Computed values

- Rh7Sn [Fm-3m]: HSE12s (remark: without LO-TO splitting) highest zone-center phonon 262 cm-1
- SiCN2 [Pmn2_1]: PBEsol+D3(BJ) calculated smallest direct gap 2.268 eV
- B3GaAlSb5 [R3m]: r2SCAN+SOC density of states within about 0.2 eV of the Fermi level 0.051 states/eV per atom
- Hf3RuCN3 [Pm-3m], on the lattice of Hf3ZrCN3: MACE-MPA-0 (machine-learned potential) lowest optical phonon at the zone centre (negative if imaginary) -90.60 cm⁻¹
- Sn2SiC [P3m1]: PBEsol volume 21 Å³/atom
- ordered Sn0.5Si2.5P4 [Pm]: r2SCAN+SOC (remark: doubtful: the cells may differ in a second way, such as a distortion that only some of them made, so their differences needn't come from the stated change) volume 23 Å³/atom
- CoPdAgIn [Pmmm]: r²SCAN magnetic moment 0.4 μB/atom
- Sr6SnO8 [Fm-3m]: r²SCAN lowest optical phonon at the zone centre (negative if imaginary) 73.56 cm⁻¹, mean lattice thermal conductivity at 300 K 5.541 W/(m K), mean lattice thermal conductivity at 300 K with a single isotope of each element 5.561 W/(m K)
- CsRbLi2Sn2S4 [Cm]: LDA calculated smallest direct gap 1.471 eV
- ordered CdSiP0.5As1.5 [C2]: r²SCAN electron effective mass 0.12 m_e
- TaW4Ti [Cmm2]: PBEsol lowest optical phonon at the zone centre (negative if imaginary) 55.33 cm⁻¹, electron-phonon coupling constant λ 0.830, electrons' mean free path at 300 K 6.644 nm
- AgInGeTe4 [I-4]: PET-OMat-S (machine-learned potential) bulk modulus 21 GPa